Task: estimate the SCAN+rVV10 result for Br6PbSbTl (space group P312).
Answer: formation energy per atom -0.97 eV atom⁻¹

Task: estimate the PBEsol result for Ag2AuF6Ga (space group C2/m).
Answer: a-axis lattice constant 6.977 Å, lattice parameter b 8.516 Å, c-axis lattice parameter 5.022 Å, density 7.095 g cm⁻³ and β (conventional cell) 110.7 deg

Q: What does PET-OMAD-S (machine-learned potential) give for As4Ga5P (space group R-3m) (remark: without LO-TO splitting)?
A: The highest-frequency Γ mode without LO–TO splitting is 198 cm-1.

Q: What does PBEsol give for GdRbSSe (space group P2/m) (using the CsGdSeS cell parameters)?
A: The ⟨dNN⟩ is 2.977 Å and the mean distance between the rubidium site and the 6 closest atoms is 3.473 Å.